Relaxed structures from a DFT study of interstitial H near the interface of Al2O3 on In-terminated InAs(001)

They can include metastable forms and reference structures, such as a clean host or a free molecule. Learned potentials proposed many of the starting structures, and made any amorphous part.

A periodic cell (Al62As40H3In48O104, net moment 1 μB), relaxed in r2SCAN:
257
Lattice="12.2171 0 0 0 12.2171 0 -0.1269 -0.2775 28.9809" pbc="T T T"
In 3.328 5.465 0.019
In 2.695 0.186 0.313
In 8.964 6.114 0.548
In 6.312 8.709 0.486
In 11.938 9.047 0.476
In 6.203 2.969 0.581
In 9.128 11.804 0.567
H 11.276 1.975 1.36
As 1.398 4.271 1.471
As 4.421 7.345 1.65
As 4.419 1.497 1.845
As 1.419 10.61 1.784
As 7.36 10.574 1.994
As 7.512 4.595 2.126
As 10.628 7.425 2.06
As 10.365 1.149 2.281
In 2.957 8.985 3.212
In 2.862 3.021 3.31
In 0.07 5.851 3.272
In 9.032 9.028 3.4
In 5.867 12.152 3.442
In 5.861 6.048 3.491
In 0.001 11.998 3.546
In 8.976 3.001 3.573
As 1.481 7.47 4.839
As 1.473 1.439 4.933
As 10.693 4.454 4.915
As 7.49 7.54 4.94
As 4.416 10.493 4.872
As 7.45 1.387 4.984
As 4.375 4.451 4.954
As 10.581 10.497 4.972
In 9.074 5.978 6.374
In 12.128 8.933 6.417
In 2.956 12.062 6.418
In 5.931 2.931 6.473
In 12.119 2.897 6.47
In 2.928 6.009 6.492
In 5.996 9.062 6.457
In 9.041 12.065 6.45
As 7.536 4.46 7.916
As 1.412 10.533 7.911
As 4.458 1.355 7.985
As 10.562 1.388 7.963
As 1.406 4.439 7.99
As 10.578 7.448 7.966
As 4.518 7.503 7.985
As 7.514 10.569 8.003
In 3.003 9.085 9.438
In 12.098 12.05 9.436
In 2.932 2.896 9.484
In 9.033 2.937 9.463
In 6.037 5.948 9.505
In 12.052 5.899 9.52
In 9.049 8.993 9.471
In 6.012 12.108 9.544
As 1.479 7.472 10.842
As 1.382 1.368 10.987
As 7.54 1.452 11.044
As 4.512 4.365 10.995
As 7.559 7.467 11.037
As 10.592 10.533 10.96
As 4.461 10.599 11.046
As 10.539 4.371 11.091
In 2.945 5.947 12.39
In 0.015 9.003 12.351
In 5.999 9.01 12.511
In 9.091 12.091 12.475
In 2.941 -0.045 12.559
In 12.075 2.801 12.585
In 5.998 2.905 12.645
In 9.089 5.983 12.622
As 4.372 7.49 13.915
As 10.826 7.496 13.895
As 7.48 10.655 13.937
As 1.433 4.418 13.957
As 1.397 10.566 13.967
As 10.636 1.212 14.19
As 4.451 1.374 14.21
As 7.455 4.524 14.189
In 9.2 9.145 15.145
In 8.764 2.588 15.365
In 3.187 3.28 15.502
In 0.004 5.935 15.51
In 2.925 9.132 15.51
In 5.738 5.995 15.627
H 8.225 7.7 15.626
In 11.996 11.667 15.719
In 5.879 11.871 15.716
O 7.187 1.329 15.998
O 4.728 10.077 16.115
O 10.996 9.89 16.242
O 4.015 5 16.483
O 10.881 5.096 16.723
O 6.38 7.533 16.922
O 1.39 6.696 16.969
O 3.77 7.691 17.14
O 1.194 0.06 17.198
Al 5.159 8.753 17.21
O 8.303 9.793 17.249
O 2.394 2.604 17.313
O 8.934 2.661 17.409
O 1.746 9.614 17.455
Al 3.036 6.083 17.551
O 9.744 7.71 17.57
Al 7.953 8.052 17.568
Al 9.79 5.932 17.713
Al 7.254 1.348 17.766
O 11.462 1.761 17.764
O 8.139 5.324 17.787
Al 10.736 9.179 17.829
O 6.006 0.068 17.935
Al 0.934 1.671 17.898
Al 1.335 8.059 18.109
O 8.659 0.45 18.422
Al 1.858 11.13 18.361
Al 8.669 10.943 18.511
Al 8.209 3.773 18.556
O 5.714 9.618 18.595
Al 9.984 1.743 18.686
O 6.72 2.78 18.726
O 10.431 10.653 18.775
Al 2.945 3.125 18.936
O 2.621 4.866 18.919
O 11.998 8.444 18.885
O 3.424 11.463 18.909
Al 5.101 11.225 18.99
O 2.413 7.349 19.306
O 7.577 7.693 19.302
O 5.518 5.115 19.42
O 10.012 5.867 19.455
O 1.601 2.115 19.557
O 9.202 3.034 19.844
O 0.785 11.508 19.849
Al 6.379 6.496 19.879
O 8.042 10.215 19.941
Al 5.795 3.531 20.043
O 4.231 2.627 20.072
Al 11.193 11.504 20.125
Al 6.576 9.152 20.183
O 10.611 0.927 20.279
O 0.229 6.167 20.305
O 5.273 7.815 20.329
O 11.549 3.382 20.449
Al 1.949 5.701 20.383
Al 11.13 5.028 20.507
Al 11.644 7.811 20.536
Al 3.565 7.904 20.527
Al 9.065 6.611 20.808
O 5.553 10.775 20.758
O 9.902 8.153 20.931
Al 0.841 2.788 20.995
O 7.465 6.067 21.229
O 2.989 9.415 21.213
Al 10.094 2.385 21.339
Al 1.551 -0.081 21.376
Al 8.938 9.726 21.412
O 1.734 4.223 21.514
O 3.107 6.496 21.481
O 10.619 10.524 21.494
O 3.305 0.074 21.605
O 5.937 1.076 21.648
Al 4.237 1.632 21.628
O 6.695 3.575 21.569
O 10.118 5.521 21.847
O 0.315 8.268 21.928
O 7.366 8.798 21.916
Al 4.1 10.639 21.924
O 0.827 1.377 22.039
Al 6.613 11.731 22.232
O 8.775 1.663 22.325
O 8.29 11.154 22.339
O 0.865 10.92 22.441
Al 1.671 9.319 22.479
Al 7.085 2.169 22.597
Al 7.096 5.143 22.701
O 3.857 2.692 22.923
O 10.986 2.962 22.898
Al 4.046 6.408 22.947
O 5.293 5.166 22.99
O 4.841 7.922 23.131
Al 11.436 10.75 23.065
O 5.383 10.928 23.167
Al 1.526 4.587 23.287
Al 8.998 0.193 23.432
O 0.143 5.606 23.37
Al 6.553 8.153 23.37
O 10.867 0.202 23.467
O 8.474 4.331 23.492
Al 12.086 1.681 23.583
Al 10.445 4.96 23.557
O 3.044 10.382 23.579
O 7.177 0.576 23.785
Al 0.029 7.42 23.762
O 1.817 8.2 23.8
Al 4.812 3.726 23.908
O 2.856 5.561 24.019
O 7.247 6.617 23.959
O 1.134 3.109 24.136
O 11.513 9.346 24.13
O 6.369 2.848 24.184
O 10.483 6.726 24.266
Al 4.286 11.306 24.443
O 8.964 11.338 24.94
Al 2.71 9.146 25.019
O 6.596 9.078 24.951
O 4.513 0.679 25.056
O 0.691 0.883 25.134
Al 8.355 3.624 25.101
Al 6.531 1.278 25.338
O 10.083 4.159 25.305
O 4.519 4.51 25.541
Al 7.516 10.469 25.514
Al 1.405 2.449 25.727
Al 3.416 5.935 25.705
O 0.383 7.498 25.654
O 3.606 7.733 25.738
Al 7.345 6.396 25.752
O 4.239 10.146 25.774
O 8.224 2.01 25.898
Al 12.011 9.254 25.856
O 1.465 10.107 25.929
Al 10.476 6.896 25.998
O 7.278 4.62 26.14
Al 5.234 8.428 26.162
O 6.482 11.732 26.218
O 11.426 10.917 26.343
Al 0.741 11.743 26.291
O 5.875 6.861 26.544
O 8.776 7.089 26.484
Al 9.747 11.153 26.536
Al 4.139 1.376 26.636
O 5.681 2.239 26.718
O 2.798 2.371 26.691
O 0.284 3.213 26.808
Al 5.692 4.041 26.762
Al 10.962 4.035 26.803
O 10.747 8.447 26.898
O 8.447 9.956 26.911
O 2.318 5.664 27.061
O 11.41 5.723 27.068
Al 5.145 10.967 27.11
Al 0.774 6.604 27.154
Al 8.832 1.796 27.595
O 9.548 0.189 27.704
Al 9.115 8.554 27.736
O 5.54 9.384 27.713
O 4.107 -0.03 27.764
O 1.082 0.276 27.85
O 10.221 2.85 27.889
H 9.087 4.938 28.104
O 5.053 4.261 28.393
O 0.967 7.625 28.507
In 0.081 2.115 28.608
O 7.646 1.619 28.842
O 8.035 7.72 28.92
O 10.009 9.747 28.944

A periodic cell (Al62As40H3In48O104, net moment 1 μB), relaxed in r2SCAN:
257
Lattice="12.2171 0 0 0 12.2171 0 -0.1269 -0.2775 28.9809" pbc="T T T"
In 3.335 5.448 0.025
O 10.662 10.638 0.172
In 2.677 0.195 0.339
In 6.355 8.775 0.51
In 6.187 2.983 0.637
In 8.977 6.142 0.566
In 12.04 8.995 0.605
In 9.035 0.014 0.706
As 1.416 4.216 1.428
As 4.486 7.348 1.63
As 1.542 10.581 1.841
As 4.425 1.485 1.863
As 10.765 1.481 1.962
As 7.463 10.631 1.971
As 7.576 4.59 2.121
As 10.621 7.444 2.088
In 0.125 5.839 3.245
In 2.881 3.026 3.331
In 3.089 8.989 3.265
In 0.018 12.073 3.424
In 9.199 3.025 3.462
In 5.924 6.062 3.483
In 9.084 9.097 3.453
In 5.935 12.169 3.452
As 1.534 7.475 4.805
As 1.488 1.439 4.923
As 7.586 1.445 4.878
As 4.423 4.471 4.932
As 10.755 4.514 4.932
As 7.532 7.57 4.937
As 4.502 10.527 4.906
As 10.653 10.59 4.936
In 6.026 2.945 6.408
In 9.112 6.013 6.388
In 12.184 8.974 6.373
In 2.996 12.094 6.42
In 9.084 12.116 6.433
In 12.168 2.92 6.47
In 2.969 6.022 6.486
In 6.055 9.081 6.491
As 4.531 1.392 7.946
As 7.571 4.481 7.908
As 10.629 7.5 7.944
As 1.454 10.554 7.903
As 10.602 1.419 7.964
As 1.453 4.459 7.991
As 4.55 7.519 7.986
As 7.575 10.608 8.001
In 3.031 9.099 9.441
In 12.133 12.068 9.431
In 6.047 -0.085 9.537
In 2.989 2.909 9.47
In 9.063 2.958 9.466
In 12.082 5.926 9.504
In 6.061 5.956 9.506
In 9.094 9.02 9.474
As 1.501 7.49 10.848
As 1.42 1.389 10.976
As 7.564 1.476 11.05
As 4.538 4.381 11.009
As 7.589 7.483 11.026
As 4.491 10.62 11.04
As 10.624 10.562 10.969
As 10.567 4.399 11.085
In 2.953 5.953 12.397
In 0.029 9.015 12.356
In 9.111 -0.103 12.484
In 6.018 9.015 12.501
In 2.964 -0.03 12.558
In 12.093 2.812 12.575
In 9.099 5.991 12.624
In 6.018 2.919 12.662
As 4.378 7.506 13.915
As 10.832 7.51 13.901
As 7.492 10.663 13.934
As 1.435 4.43 13.971
As 1.409 10.583 13.971
As 10.654 1.231 14.206
As 4.463 1.386 14.224
As 7.467 4.538 14.213
In 9.209 9.159 15.151
In 8.772 2.593 15.384
In 3.176 3.277 15.519
In -0.012 5.937 15.521
In 2.919 9.137 15.509
In 5.712 5.993 15.629
H 8.228 7.719 15.658
In 11.998 11.661 15.72
In 5.886 11.866 15.714
O 7.198 1.32 16.014
O 4.717 10.083 16.133
O 10.993 9.89 16.271
O 3.997 4.996 16.512
O 10.841 5.11 16.721
O 6.36 7.531 16.933
O 1.365 6.682 17.001
O 1.17 0.054 17.231
O 3.745 7.689 17.152
Al 5.136 8.748 17.217
O 2.373 2.598 17.334
O 8.269 9.816 17.255
O 8.926 2.664 17.436
O 1.73 9.613 17.484
Al 3.015 6.078 17.575
O 9.726 7.725 17.599
Al 7.935 8.074 17.559
Al 9.767 5.945 17.73
Al 7.245 1.344 17.778
O 11.449 1.778 17.806
O 8.119 5.332 17.848
O 5.996 0.064 17.95
Al 0.917 1.666 17.923
Al 10.737 9.178 17.855
Al 1.326 8.055 18.127
Al 1.838 11.127 18.39
O 8.647 0.453 18.453
Al 8.651 10.944 18.526
Al 8.196 3.768 18.582
O 5.676 9.609 18.613
Al 9.969 1.744 18.713
O 6.706 2.776 18.737
O 10.41 10.645 18.804
O 11.992 8.44 18.92
O 3.402 11.462 18.948
Al 2.924 3.115 18.953
O 2.595 4.853 18.952
Al 5.081 11.224 18.994
O 2.404 7.337 19.323
O 7.551 7.713 19.296
O 5.478 5.114 19.429
O 10.028 5.882 19.468
O 1.588 2.1 19.59
Al 6.371 6.49 19.848
O 9.189 3.036 19.876
O 0.761 11.504 19.886
Al 5.767 3.527 20.038
O 8.02 10.22 19.959
O 4.211 2.615 20.085
Al 6.558 9.142 20.183
Al 11.169 11.499 20.152
O 10.592 0.923 20.314
O 0.224 6.162 20.35
Al 1.937 5.684 20.418
O 5.261 7.798 20.355
O 11.54 3.37 20.483
Al 11.125 5.017 20.514
Al 3.551 7.894 20.539
Al 11.63 7.804 20.566
Al 9.064 6.595 20.822
O 5.531 10.77 20.771
Al 0.831 2.775 21.026
O 9.884 8.143 20.961
O 7.459 6.037 21.193
O 2.963 9.393 21.251
Al 1.515 -0.085 21.416
Al 10.076 2.381 21.367
Al 8.916 9.718 21.425
O 3.085 6.497 21.506
O 10.594 10.522 21.526
O 3.272 0.063 21.635
Al 4.206 1.622 21.638
O 6.671 3.555 21.565
O 1.716 4.206 21.564
O 5.903 1.056 21.666
O 10.108 5.496 21.855
O 7.338 8.792 21.919
Al 4.072 10.635 21.92
O 0.282 8.26 21.979
O 0.81 1.381 22.098
Al 6.582 11.704 22.242
O 8.75 1.656 22.354
O 8.264 11.136 22.367
Al 1.652 9.316 22.531
O 0.831 10.912 22.477
Al 7.051 2.148 22.597
Al 7.069 5.115 22.661
O 3.803 2.679 22.932
O 10.964 2.964 22.935
O 5.267 5.139 22.983
Al 4.033 6.389 22.958
Al 11.402 10.752 23.1
O 4.808 7.908 23.19
O 5.342 10.903 23.177
Al 1.508 4.553 23.342
O 0.136 5.588 23.41
Al 6.524 8.155 23.364
Al 8.966 0.183 23.453
O 10.836 0.205 23.508
O 8.439 4.317 23.489
Al 12.06 1.681 23.64
Al 10.451 4.933 23.557
O 2.993 10.365 23.615
O 7.142 0.543 23.795
Al -0.006 7.413 23.762
Al 4.774 3.708 23.907
O 7.212 6.598 23.891
O 1.748 8.207 23.876
O 2.843 5.552 24.036
O 6.316 2.815 24.171
O 10.469 6.719 24.241
O 11.451 9.372 24.195
O 1.073 3.111 24.257
Al 4.244 11.291 24.449
O 6.602 9.07 24.962
O 8.937 11.334 24.975
O 4.486 0.664 25.064
Al 8.345 3.603 25.085
Al 2.661 9.153 25.08
O 0.641 0.863 25.217
Al 6.471 1.261 25.322
O 10.07 4.14 25.309
O 4.498 4.487 25.547
Al 7.489 10.473 25.541
Al 3.405 5.924 25.718
Al 7.281 6.321 25.65
O 0.259 7.493 25.701
O 3.559 7.728 25.786
O 4.215 10.13 25.785
O 8.172 1.998 25.875
Al 1.318 2.427 25.857
Al 11.947 9.259 25.918
Al 10.532 6.869 25.974
O 1.415 10.109 26.014
O 7.246 4.58 26.117
Al 5.206 8.417 26.151
O 6.452 11.723 26.241
O 8.746 7.01 26.314
O 11.378 10.902 26.445
Al 0.686 11.754 26.404
O 5.86 6.844 26.483
Al 4.102 1.361 26.648
Al 9.699 11.188 26.577
O 5.654 2.209 26.726
O 2.76 2.348 26.741
Al 5.669 4.004 26.764
Al 10.904 4.015 26.838
O 0.165 3.09 26.978
O 2.287 5.624 27.046
O 10.645 8.423 26.993
O 8.438 9.959 26.968
O 11.407 5.686 27.071
Al 5.113 10.951 27.124
Al 0.764 6.57 27.172
Al 8.919 8.36 27.454
Al 8.742 1.826 27.567
O 9.529 0.264 27.686
O 5.548 9.366 27.701
O 4.048 -0.058 27.755
O 10.032 2.954 27.938
O 0.93 0.307 27.996
H 9.067 5.137 28.028
O 5.069 4.248 28.399
O 0.983 7.62 28.489
In 11.995 2.083 28.828
H 11.164 10.991 28.772
O 7.605 1.536 28.868
O 8.095 7.794 28.88

A periodic cell (Al62As40H3In48O104, net moment 1 μB), relaxed in r2SCAN:
257
Lattice="12.2171 0 0 0 12.2171 0 -0.1269 -0.2775 28.9809" pbc="T T T"
In 2.656 0.185 0.337
In 6.223 2.812 0.476
In 6.231 8.705 0.5
In 11.855 9.204 0.533
In 8.943 6.086 0.552
In 9.015 11.883 0.651
As 1.425 4.245 1.471
As 4.391 7.274 1.635
As 10.725 1.301 1.804
As 4.434 1.445 1.836
As 1.451 10.598 1.817
As 7.547 4.449 2.02
As 10.627 7.44 2.017
As 7.347 10.511 2.035
In 2.99 8.942 3.226
In 9.187 2.873 3.342
In 2.898 2.985 3.327
In 0.053 5.843 3.267
In 5.914 5.959 3.405
In 9.046 8.994 3.442
In 12.188 12.071 3.445
In 5.889 12.128 3.478
As 1.491 7.44 4.821
As 1.476 1.415 4.914
As 7.569 1.396 4.866
As 4.421 4.43 4.928
As 10.693 4.409 4.858
As 7.491 7.467 4.908
As 4.427 10.469 4.88
As 10.61 10.534 4.913
In 6.021 2.902 6.405
In 9.088 5.927 6.355
In 12.144 8.948 6.379
In 6.018 9.02 6.441
In 2.963 12.048 6.419
In 9.062 12.063 6.425
In 12.144 2.897 6.45
In 2.959 5.986 6.475
As 4.513 1.35 7.932
As 10.585 1.382 7.945
As 7.556 4.436 7.914
As 10.596 7.438 7.918
As 1.424 10.518 7.909
As 1.434 4.426 7.975
As 4.534 7.483 7.979
As 7.54 10.549 7.968
In 3.02 9.069 9.437
In 12.114 12.046 9.434
In 2.979 2.881 9.457
In 9.059 2.919 9.465
In 6.052 5.928 9.505
In 12.075 5.902 9.496
In 9.074 8.978 9.45
In 6.037 12.091 9.52
As 1.496 7.461 10.848
As 1.413 1.366 10.971
As 7.553 1.439 11.04
As 4.527 4.354 11.003
As 7.577 7.46 11.025
As 10.604 10.526 10.955
As 4.484 10.592 11.036
As 10.564 4.372 11.078
In 0.027 8.999 12.35
In 2.961 5.939 12.405
In 6.017 9.001 12.509
In 9.108 12.088 12.48
In 2.965 -0.047 12.555
In 12.099 2.8 12.576
In 9.102 5.973 12.616
In 6.019 2.898 12.656
As 4.392 7.486 13.932
As 10.834 7.493 13.896
As 7.491 10.653 13.942
As 1.445 4.415 13.976
As 1.416 10.563 13.964
As 10.657 1.216 14.195
As 4.462 1.375 14.224
As 7.473 4.521 14.204
In 9.214 9.145 15.147
In 8.791 2.591 15.386
In 3.192 3.276 15.531
In 0.011 5.939 15.52
In 2.94 9.136 15.514
H 8.224 7.717 15.649
In 5.754 5.991 15.653
In 12.019 11.664 15.714
In 5.896 11.876 15.725
O 7.212 1.329 16.017
O 4.736 10.082 16.139
O 11.002 9.895 16.247
O 4.019 5.002 16.511
O 10.887 5.108 16.741
O 1.393 6.704 16.988
O 6.381 7.537 16.958
O 1.198 0.081 17.211
O 3.769 7.699 17.18
Al 5.16 8.76 17.236
O 8.316 9.809 17.277
O 2.395 2.619 17.355
O 8.945 2.672 17.438
O 1.746 9.631 17.466
Al 3.035 6.087 17.566
O 9.744 7.722 17.583
Al 7.956 8.071 17.587
Al 9.787 5.945 17.718
Al 7.263 1.362 17.783
O 11.469 1.784 17.823
O 8.137 5.332 17.794
Al 10.729 9.198 17.836
O 6.011 0.086 17.948
Al 0.938 1.681 17.938
Al 1.334 8.076 18.118
Al 1.862 11.148 18.37
O 8.659 0.469 18.464
Al 8.673 10.961 18.537
Al 8.214 3.788 18.576
O 5.73 9.635 18.612
Al 9.984 1.763 18.728
O 6.724 2.796 18.742
O 10.438 10.676 18.785
O 11.994 8.463 18.893
O 3.429 11.467 18.927
Al 2.946 3.147 18.971
O 2.615 4.888 18.956
Al 5.107 11.241 18.998
O 2.386 7.378 19.343
O 7.591 7.706 19.331
O 5.516 5.135 19.438
O 9.995 5.884 19.464
O 1.608 2.134 19.612
O 9.19 3.049 19.885
Al 6.369 6.521 19.893
O 0.787 11.562 19.855
O 8.05 10.237 19.973
O 4.241 2.647 20.095
Al 5.802 3.552 20.056
Al 11.197 11.532 20.13
Al 6.58 9.176 20.207
O 10.606 0.948 20.324
O 0.206 6.183 20.33
O 5.267 7.841 20.342
Al 1.932 5.735 20.409
O 11.539 3.398 20.485
Al 11.104 5.04 20.517
Al 11.642 7.834 20.543
Al 3.556 7.931 20.545
Al 9.046 6.64 20.81
O 5.56 10.804 20.772
Al 0.836 2.828 21.038
O 9.905 8.171 20.957
O 2.988 9.442 21.235
O 7.448 6.091 21.251
Al 1.549 -0.007 21.381
Al 10.08 2.396 21.389
Al 8.946 9.746 21.442
O 3.102 6.522 21.5
O 10.622 10.561 21.503
O 3.306 0.116 21.61
O 6.688 3.592 21.594
O 1.707 4.269 21.569
O 5.945 1.097 21.711
Al 4.244 1.664 21.651
O 10.083 5.522 21.852
O 0.321 8.298 21.934
O 7.359 8.82 21.939
Al 4.096 10.681 21.922
O 0.831 1.437 22.112
Al 6.63 11.744 22.265
O 8.776 1.661 22.4
O 0.869 10.981 22.428
O 8.304 11.161 22.389
Al 1.664 9.373 22.5
Al 7.095 2.195 22.631
Al 7.078 5.163 22.714
O 3.816 2.722 22.934
O 10.973 3.015 22.942
O 5.277 5.178 23.018
Al 4.039 6.428 22.961
O 4.829 7.94 23.15
Al 11.444 10.834 23.056
O 5.371 10.962 23.178
Al 1.485 4.645 23.337
O 0.109 5.676 23.405
Al 6.539 8.18 23.39
Al 9 0.16 23.539
O 10.864 0.249 23.533
O 8.436 4.332 23.518
Al 10.431 4.997 23.564
O 3.034 10.431 23.576
Al 12.08 1.753 23.656
Al -0.02 7.503 23.727
O 1.779 8.268 23.849
O 7.19 0.538 23.861
Al 4.775 3.741 23.924
O 2.834 5.613 24.04
O 7.226 6.636 23.98
O 11.551 9.44 24.102
O 6.314 2.831 24.205
O 10.4 6.789 24.203
O 1.072 3.217 24.266
Al 4.269 11.364 24.441
O 6.558 9.104 24.969
Al 2.725 9.217 25.024
O 9.003 11.18 25.025
O 4.475 0.744 25.059
Al 8.357 3.643 25.127
O 0.657 0.999 25.239
Al 6.468 1.287 25.346
O 10.07 4.19 25.339
Al 7.454 10.515 25.548
O 4.482 4.54 25.565
O 0.215 7.585 25.641
Al 3.381 5.985 25.721
Al 7.313 6.397 25.76
O 3.586 7.779 25.752
Al 12.059 9.377 25.82
O 4.23 10.191 25.761
O 8.182 2.013 25.888
Al 1.31 2.575 25.883
Al 10.443 7.052 25.915
O 1.504 10.223 25.931
O 7.255 4.624 26.156
Al 5.214 8.457 26.178
O 6.414 11.78 26.241
O 11.485 11.01 26.42
Al 0.768 11.855 26.375
O 8.748 7.064 26.521
O 10.442 8.782 26.548
Al 4.079 1.425 26.644
O 5.86 6.888 26.567
Al 9.797 10.653 26.635
O 2.771 2.462 26.745
O 5.658 2.249 26.774
Al 5.666 4.063 26.771
Al 10.872 4.135 26.892
O 0.213 3.31 27.028
O 8.162 9.942 27.047
O 2.244 5.76 27.063
O 11.332 5.858 27.059
Al 0.706 6.707 27.128
Al 5.085 10.993 27.131
O 9.657 0.11 27.543
Al 8.798 1.735 27.526
O 4.008 -0.005 27.734
H 10.61 0.229 27.671
Al 8.919 8.502 27.716
O 5.421 9.401 27.751
O 10.114 2.827 27.878
O 0.971 0.431 27.973
H 9.215 4.992 28.076
O 0.767 7.973 28.262
O 5.069 4.243 28.413
O 9.963 9.858 28.724
O 7.67 1.293 28.779
In -0.103 2.214 28.869
In 3.2 5.107 28.96
O 7.967 7.683 28.967
